Formula  Space group  System  Functional  Result
cubic Sc<sub>3</sub>ZnC  Pm-3m, cubic  -  r2SCAN  volume 18.1 Å³/atom
tetragonal Ga<sub>2</sub>SbP  I-42d, tetragonal  (102)-oriented surface  r²SCAN+rVV10  specific surface energy 0.82 J/m^2
monoclinic Sc<sub>2</sub>Zr<sub>2</sub>Co<sub>2</sub>In<sub>5</sub>  P2/m, monoclinic  (100)-oriented surface  r2SCAN  specific surface energy 1.13 J/m^2
Bi4Fe3ScO12  C2  gap: HSE06, wavelength: 248, period: 100, width: 30, height: 150  Meep, on r²SCAN with the gap of HSE06  ER of the wire-grid polarizer (WGP) at 248 nm 18.9 dB; transmission of the wire grid at 248 nm 50 %